Calculated properties

DFT-r2SCAN run on YVB4 (Pbam, #55) finished: signed spin polarisation of the current (majority +, minority −) = 0.00 %, lowest plasma frequency ω_p along any direction = 1.41 eV, max. eigenvalue of the ω_p tensor = 2.24 eV, bulk resistivity times mean free path, ρ_0λ = 44.1 10⁻¹⁶ Ω m², ρλ along the best axis = 32.9 10⁻¹⁶ Ω m², ρ_0λ along the worst transport axis = 73.4 10⁻¹⁶ Ω m²
DFT-r2SCAN run on Sc2ZnS (P63/mmc, #194) finished: total magnetic moment per atom = 0.00 μ_B/atom
an independent-particle absorption spectrum (r2SCAN+rVV10, shifted to HSE06's gap) run on Cu2Ga2Se3S (C2, #5), gap: HSE06, wavelength: 589, thickness: 500 finished: calculated offset of the absorption edge above E_g = 0.11 eV, 589 nm refractive index = 3.10, birefringence value (Δn) at λ = 589 nm = 0.062
r2SCAN, with independent particles run on HfMoAl (Amm2, #38) finished: extinction coefficient k of the film at 365 nm = 2.91, refractive index n of the film at 365 nm = 2.32
HSE06+D3 run on Al2SbP (I-42d, #122) finished: calculated minimum direct band gap = 1.74 eV, calculated fundamental gap including spin–orbit effects = 1.64 eV, density ρ = 3.64 g cm⁻³, energy above the convex hull of competing phases = 32 meV atom⁻¹
r2SCAN+rVV10 run on (001) BiTeS3 surface (P21/m, #11) (remark: perhaps lowered by a distortion) finished: surface energy per unit area = 0.10 J/m^2
DFT-r2SCAN run on (001) Cs2Pt3Se4 surface (Fmmm, #69) finished: surface energy per unit area = 0.07 J/m^2
PBE0 run on Na2Er(CO3)(PO4) (P21/m) finished: ε(0) = 6.9